(110)-oriented rock-salt MgO/ZnO superlattice, 1/1 cation-layer stacking, stress-free | r2SCAN+rVV10 (remark: not checked against measurements) | formation energy from 0.5 MgO (rock salt) + 0.5 ZnO (wurtzite) 68.8 meV per formula unit